GGA-PBEsol predicts that LaLiIn (P63/mmc) has an energy of formation of -0.36 eV/atom. PET-OMat-S (machine-learned potential) gives Li₂ZnSiS₂Te₂ (C2, #5) an energy of formation of -0.75 eV/atom. r2SCAN+D3(BJ) predicts that ordered TaPtS₃Te₀.₅Se₀.₅ (Cm, #8) has an energy of formation of -0.71 eV/atom. mBEEF gives Ca₂PtNiO₆ (R3̄, #148) (remark: doubtful: it includes the strain energy of another functional's geometry) an energy of formation of -1.76 eV/atom. r²SCAN gives NaMg₂Zn₂Bi₃ (R3̄m, #166) an energy of formation of -0.23 eV/atom. HSE predicts that Ag₂CaGeS₂Se₂ (Fmm2, #42) has an energy of formation of -0.75 eV/atom. RPA@r2SCAN gives TeSe (P1, #1) (remark: doubtful: it includes the strain energy of another functional's geometry) an energy of formation of 0.02 eV/atom. MS1 predicts that In3IrO6 (R-3) (remark: doubtful: it includes the strain energy of another functional's geometry) has an energy of formation of -1.33 eV/atom. r²SCAN gives CaRh₂Sn₇ (I4/mmm, #139) an energy of formation of -0.35 eV/atom. WC predicts that MgZn3SeTe3 (Amm2) (remark: doubtful: it includes the strain energy of another functional's geometry) has an energy of formation of -0.45 eV/atom. PET-OMAD-S (machine-learned potential) gives Hf₄SnC₃ (P6₃/mmc, #194) an energy of formation of -0.95 eV/atom. PET-OMat-S (machine-learned potential) gives ordered Mg₀.₂₅Cd₀.₅Hg₀.₂₅S (P3m1, #156) an energy of formation of -0.70 eV/atom.